Simulation summary

We ran DFT-PBEsol on the band of the Mo-Cl stretch of Cl bonded to Mo (one mode per cell) at the reacting site after the step O-MoCl4* + H2O → O-MoCl3(OH)* + HCl (earlier: MoCl5 binds at O-H and loses Cl as HCl) on hydroxylated α-cristobalite SiO2(101) (single silanols, 4.9 OH/nm²) (1.6 nm² cell) (remark: such values missed their lab check in r2SCAN+rVV10; the product may have lower forms; less sure, as it couples to atoms that were held) and found that its harmonic wavenumber is 422 cm-1.